Simulation summary

We ran SevenNet-0 (machine-learned potential) on tetragonal BiTaO$_4$ (I4$_1$/a) and found that its ΔE (vs. Cmmm phase) is -85.14 meV per atom.
When tetragonal Nb$_2$O$_5$ (I4/mmm) is calculated with DFT (PBE), the ΔE (vs. Cmmm phase) is 81.33 meV per atom.
When rhombohedral CoFe (R$\bar{3}$m) is calculated with DFT (PBE) (remark: doubtful: it includes the strain energy of another functional's geometry), the ΔE (vs. Cmmm phase) is 76.44 meV per atom.
When tetragonal FeCoPt$_2$ (P4/mmm) is calculated with EAM (force field), the ΔE (vs. Cmmm phase) is 0.39 meV per atom.
We ran MACE-MPA-0 (machine-learned potential) on cubic PtCu (Pm$\bar{3}$m) and found that its ΔE (vs. Cmmm phase) is -14.74 meV per atom.
When ZrSi (Cmmm) (started as Pmm2) is calculated with DFT-LDA (remark: doubtful: it includes the strain energy of another functional's geometry), the ΔE (vs. Cmmm phase) is -0.43 meV per atom.
When cubic AgZr$_2$ (Fd$\bar{3}$m) is calculated with AM05 (remark: doubtful: it includes the strain energy of another functional's geometry), the ΔE (vs. Cmmm phase) is -5.19 meV per atom.
When tetragonal Mg$_3$ZnO$_4$ (P4/mmm) is calculated with PW91 (remark: doubtful: it includes the strain energy of another functional's geometry), the ΔE (vs. Cmmm phase) is 1.17 meV per atom.
We ran rSCAN on hexagonal TiSi (P6$_3$/mmc) (remark: doubtful: it includes the strain energy of another functional's geometry) and found that its ΔE (vs. Cmmm phase) is 112.1 meV per atom.
We ran DFT (PBE) on CoCu (R-3m) (remark: doubtful: it includes the strain energy of another functional's geometry) and found that its ΔE (vs. Cmmm phase) is -49.60 meV per atom.
We ran TPSS on SbNbO4 (Pnna) (remark: doubtful: it includes the strain energy of another functional's geometry) and found that its ΔE (vs. Cmmm phase) is -200.7 meV per atom.
When FeNi2 (I4/mmm) is calculated with EAM (force field), the ΔE (vs. Cmmm phase) is 10.59 meV per atom.
We ran PET-OMat-S (machine-learned potential) on rhombohedral TaW (R$\bar{3}$m) and found that its ΔE (vs. Cmmm phase) is 435.6 meV per atom.
When cubic GaAl (Pm$\bar{3}$m) is calculated with PET-OMAD-S (machine-learned potential), the ΔE (vs. Cmmm phase) is 54.07 meV per atom.
We ran DFT (PBE) on V2S5 (Pmmn) and found that its ΔE (vs. Cmmm phase) is -118.9 meV per atom.
When MnFe3 (P4/mmm) is calculated with r2SCAN meta-GGA (remark: doubtful: it includes the strain energy of another functional's geometry), the ΔE (vs. Cmmm phase) is 1.01 meV per atom.